DFT results

compound  symmetry  case  functional  result
trigonal Ag3Bi2SbTe6  P-3m1, no. 164  -  PBE+D3(BJ)  computed band gap 0.00 eV
rhombohedral Sr2BiTaO6  R-3, no. 148  +1% (0001) biaxial strain  DFT-PBEsol  volume 14.9 Å³ per atom